First-principles data

wurtzite GaN [P6_3mc], Pt-on-Ga substitution (Pt(Ga)), charge +2, spin 1/2, about Cs symmetry, nucleus: Ga with 4 N at 1.92 to 1.97 Å, 3.29 Å from the atom with the most spin, mean of 2 alike; DD-PBE0 on HSE06 geometries (remark: rough, as it's sensitive to the k-mesh; the isotropic part lacks core polarization); gallium-69 contact hyperfine constant -10.0 MHz; anisotropic part (A∥ − a_iso)/2 of the ⁶⁹Ga hyperfine interaction 4.23 MHz